DFT results

Formula & Space group & System & Theory & Energy difference ΔE with respect to the P2 ordered configuration [meV atom⁻¹] \\
\hline
ZrHfSiO6 & P2221 & P2221 order with 0% unlike pairs & PBEsol & 0.015 \\